{"formula": "ordered BaHg0.5Mg0.5O2", "sg": "P4/mmm, no. 123", "xc": "optB88-vdW", "computed lowest direct bandgap [eV]": 1.411}
{"formula": "PbSi3C", "sg": "C2/m", "case": "at 4 GPa", "xc": "rev-vdW-DF2", "a-axis lattice constant [Å]": 11.08, "b-axis length [Å]": 3.063, "length of lattice vector c [Å]": 11.54, "D_calc [g/cm³]": 5.801, "average nearest-neighbour interatomic distance [Å]": 2.090, "shortest center-to-vertex distance in the C coordination polyhedron [Å]": 1.552}